- Au1 Pd1 in C2/m, neutral oxygen interstitial, 36-atom cell: r²SCAN maximum host-atom displacement Δr_max 0.344 Å
- Al1 As1 In2 N2 in Imm2, neutral fluorine interstitial, 30-atom cell: r²SCAN maximum host-atom displacement Δr_max 0.224 Å